Calculated properties

Task: estimate the HSE06-D3(BJ)//r2SCAN+rVV10 with a ωB97M-V cluster correction result for the etch step (*O)3Si(CH3) + HCl(g) → (*O)3SiCl + CH4(g) (HCl replacing CH3) on amorphous SiO2 with 4.1 Si-CH3 per nm² (at the Si that starts bonded to O at 1.62, O at 1.64, O at 1.67 and C at 1.85 Å, whose 1.85 Å bond breaks, 1.45 nm² cell) (remark: r2SCAN+rVV10 missed its lab check on barriers; may include the release of crowding strain; one patch of a glass that a learned potential made; one site of one small amorphous model).
Answer: activation barrier (from the adsorbed state) 2.12 eV, transition-state energy (relative to the separated reactants) 1.82 eV and reverse barrier (from the adsorbed products) 3.07 eV